{"compound": "α-In2Se3/α-In2Se3 bilayer (top layer fourfold side down, bottom layer fourfold side up) undergoing interlayer translation from AcBbA BcCaB to AcBbA CaAbC", "system": "under a vertical pressure of 2 GPa, sites lettered from the bottom, anions in capitals", "method": "HSE06-D3(BJ) on r²SCAN+rVV10 geometries", "remark": "not checked against measurements; a layer's own planes slip at some shifts, so it may keep its form only by symmetry", "change in the electrostatic potential offset (upper vacuum plateau minus lower) [mV]": 0.9, "reversible 2D polarisation P_⊥ (half the absolute change in perpendicular dipole moment per unit area) [pC/m]": 0.004}
{"compound": "bilayer MoS2 (0° twist, sliding from AbA BcB to AbA CaC)", "system": "at +2% biaxial strain, sites lettered from the bottom, anions in capitals", "method": "HSE06-D3(BJ) on r²SCAN+rVV10 geometries", "remark": "not checked against measurements", "change in the electrostatic potential offset (upper vacuum plateau minus lower) [mV]": 111.0, "reversible 2D polarisation P_⊥ (half the absolute change in perpendicular dipole moment per unit area) [pC/m]": 0.491}
{"compound": "a parallel bilayer of PtSe2 on HfSe2 sliding from AbC AbC to AbC BcA stacking", "system": "sites lettered from the bottom, anions in capitals, strained to a common lattice", "method": "HSE06-D3(BJ) on r²SCAN+rVV10 geometries", "remark": "not checked against measurements", "change in the electrostatic potential offset (upper vacuum plateau minus lower) [mV]": 42.8, "reversible 2D polarisation P_⊥ (half the absolute change in perpendicular dipole moment per unit area) [pC/m]": 0.189}
{"compound": "a parallel bilayer of H-MoTe2 sliding from AbA BcB to AbA CaC stacking", "system": "under a vertical pressure of 0.5 GPa, sites lettered from the bottom, anions in capitals", "method": "HSE06-D3(BJ) on r²SCAN+rVV10 geometries", "remark": "not checked against measurements", "change in the electrostatic potential offset (upper vacuum plateau minus lower) [mV]": 120.3, "reversible 2D polarisation P_⊥ (half the absolute change in perpendicular dipole moment per unit area) [pC/m]": 0.532}
{"compound": "a parallel bilayer of HfS2 on GaS sliding from AbbA BcA to AbbA CaB stacking", "system": "sites lettered from the bottom, anions in capitals, strained to a common lattice", "method": "HSE06-D3(BJ) on r²SCAN+rVV10 geometries", "remark": "not checked against measurements", "change in the electrostatic potential offset (upper vacuum plateau minus lower) [mV]": 35.8, "reversible 2D polarisation P_⊥ (half the absolute change in perpendicular dipole moment per unit area) [pC/m]": 0.159}
{"compound": "an antiparallel bilayer of ZrSe2 sliding from AbC AcB to AbC BaC stacking", "system": "at -2% biaxial strain, sites lettered from the bottom, anions in capitals", "method": "DFT (LDA)", "remark": "not checked against measurements; rough, as the gap is nearly or fully closed", "change in the electrostatic potential offset (upper vacuum plateau minus lower) [mV]": -62.9, "reversible 2D polarisation P_⊥ (half the absolute change in perpendicular dipole moment per unit area) [pC/m]": 0.278, "sliding activation barrier E_a [meV per unit cell]": 11.33, "E_barrier/A for interlayer sliding [meV/Å²]": 0.990, "peak shear stress between the layers [MPa]": 240}
{"compound": "antiparallel-stacked HfS2 bilayer (interlayer sliding, AbC AcB → AbC BaC)", "system": "at +2% biaxial strain, sites lettered from the bottom, anions in capitals", "method": "HSE06-D3(BJ) on r²SCAN+rVV10 geometries", "remark": "not checked against measurements", "change in the electrostatic potential offset (upper vacuum plateau minus lower) [mV]": -16.8, "reversible 2D polarisation P_⊥ (half the absolute change in perpendicular dipole moment per unit area) [pC/m]": 0.074}
{"compound": "an antiparallel bilayer of PtSe2 on ZrS2 sliding from AbC AcB to AbC BaC stacking", "system": "sites lettered from the bottom, anions in capitals, strained to a common lattice", "method": "HSE06-D3(BJ) on r²SCAN+rVV10 geometries", "remark": "not checked against measurements", "change in the electrostatic potential offset (upper vacuum plateau minus lower) [mV]": -84.6, "reversible 2D polarisation P_⊥ (half the absolute change in perpendicular dipole moment per unit area) [pC/m]": 0.374}
{"compound": "bilayer WSe2 (0° twist, sliding from AbA BcB to AbA CaC)", "system": "at +1% biaxial strain, sites lettered from the bottom, anions in capitals", "method": "HSE06-D3(BJ) on r²SCAN+rVV10 geometries", "remark": "not checked against measurements", "change in the electrostatic potential offset (upper vacuum plateau minus lower) [mV]": 94.8, "reversible 2D polarisation P_⊥ (half the absolute change in perpendicular dipole moment per unit area) [pC/m]": 0.420}
{"compound": "antiparallel bilayer of CdBr2 on InSe sliding from AbbA BaC to AbbA CbA stacking", "system": "sites lettered from the bottom, anions in capitals, strained to a common lattice", "method": "HSE06-D3(BJ) on r²SCAN+rVV10 geometries", "remark": "not checked against measurements", "change in the electrostatic potential offset (upper vacuum plateau minus lower) [mV]": 12.0, "reversible 2D polarisation P_⊥ (half the absolute change in perpendicular dipole moment per unit area) [pC/m]": 0.053}
{"compound": "antiparallel-stacked PtSe2 bilayer (interlayer sliding, AbC AcB → AbC BaC)", "system": "sites lettered from the bottom, anions in capitals", "method": "HSE06-D3(BJ) on r²SCAN+rVV10 geometries", "remark": "not checked against measurements", "change in the electrostatic potential offset (upper vacuum plateau minus lower) [mV]": -170.4, "reversible 2D polarisation P_⊥ (half the absolute change in perpendicular dipole moment per unit area) [pC/m]": 0.755}
{"compound": "parallel bilayer of boron phosphide on MoS2 sliding from AbA Bc to AbA Ca stacking", "system": "sites lettered from the bottom, anions in capitals, strained to a common lattice", "method": "optB86b-vdW", "remark": "not checked against measurements; only one of the two stackings is stable, so it can't switch", "change in the electrostatic potential offset (upper vacuum plateau minus lower) [mV]": -21.6, "reversible 2D polarisation P_⊥ (half the absolute change in perpendicular dipole moment per unit area) [pC/m]": 0.096}